First-principles data

gallium antimonide-I, missing Ga atom (v_Ga), lowest formation energy configuration for each q by r²SCAN (remark: not checked against measurements) -> relaxation volume at charge -3, Fermi level at the top of the valence band -20.5 Å3, relaxation volume ΔV_rel of the -3 charge state, Fermi energy at the conduction band edge -88.3 Å3, sensitivity of the defect formation energy to biaxial tensile strain in the (001) plane, charge state -3, electron chemical potential at the VBM 79 meV/%, dE_f/dε (uniaxial stress ∥ [110], tensile ε > 0, q = -3, EF = E_VBM) 38 meV/%